1. RaPb2As2 (R-3m): r2SCAN+rVV10 mean net atomic charge of Ra from Bader analysis 1.32 e, mean net atomic charge of Pb from Bader analysis 0.47 e, mean net atomic charge of As from Bader analysis -1.12 e
2. Ag2MnInS4 (I-4): r²SCAN mean net atomic charge of Ag from Bader analysis 0.47 e, mean net atomic charge of Mn from Bader analysis 1.25 e, mean net atomic charge of In from Bader analysis 1.34 e, mean net atomic charge of S from Bader analysis -0.88 e